First-principles data

formula & symmetry & system & theory & result \\
\hline
SiSn & Cm & +3% biaxial strain in the (001) plane, other dimensions held & PBEsol & average nearest-neighbor distance 2.696 Å; shortest Si–neighbor distance in the first coordination shell 2.489 Å; longest Si bond length in the first coordination shell 3.355 Å \\
Ruddlesden-Popper Sr$_{2}$TiO$_{4}$ & - & under 8 GPa pressure & r²SCAN & hole effective mass m$_{h}$* harmonically averaged over directions 1.457 m0 \\
Ca$_{2}$AgSn & #38 & - & r²SCAN & electronic density of states near the Fermi level (within about 0.2 eV) 0.412 states/eV per atom; mean magnitude of the group velocity on the Fermi surface 4.744 10⁵ m/s \\
TiSe$_{2}$ & - & two-dimensional crystal, isotropic in-plane strain of -1.5% & PBEsol & average nearest-neighbor distance 2.522 Å; vertical distance between the top and bottom atoms 3.156 Å; shortest Se–neighbor distance in the first coordination shell 2.522 Å; longest Se bond length in the first coordination shell 2.522 Å \\